DFT results

Sr<sub>2</sub>CaPbO (P4/mmm) / HSE06 / calculated band gap: 0.36 eV
dicopper antimonide (Cu<sub>2</sub>Sb) (P4/nmm), lead substitutional on antimony, dopant: Pb, 12.5% / PBEsol / density of states within about 0.4 eV of the Fermi level: 0.295 states/eV per atom
Zr<sub>4</sub>C<sub>3</sub>N (R-3m), neutral interstitial oxygen, supercell of 32 atoms / LDA / density of states within about 0.4 eV of the Fermi level: 0.199 states/eV per atom
AlIn<sub>3</sub>Ga<sub>2</sub>P<sub>2</sub>Sb<sub>4</sub> (C2) / PBEsol / shear modulus (Hill average): 27.98 GPa / Young's modulus (Hill average): 71.56 GPa / highest zone-centre vibration of the computed cell: 365.6 cm⁻¹ / energy of mixing from In2GaPSb2 and Al2GaPSb2 in the I-4m2 structure: 0.339 meV/atom / Poisson's ratio (Hill average): 0.279 / Vickers hardness (empirical estimate): 4.224 GPa
BN (Fmm2), sheet, 2 layers / rev-vdW-DF2 / lowest optical phonon at the zone centre (negative if imaginary): -29.91 cm⁻¹
Cd<sub>3</sub>Br<sub>5</sub>Cl (Cm) / PBE+D3(BJ) / static permittivity: 8.0
Al<sub>2</sub>InGaSb<sub>4</sub> (P-42m) / r2SCAN / hole mass (harmonic mean over directions): 0.134 m_e / energy of mixing from Al3InSb4 and InGa3Sb4 in the P-43m structure: 1.956 meV/atom
Ga<sub>3</sub>AlAs<sub>3</sub>Sb (P3m1) / PBE / volume: 25.4 Å³/atom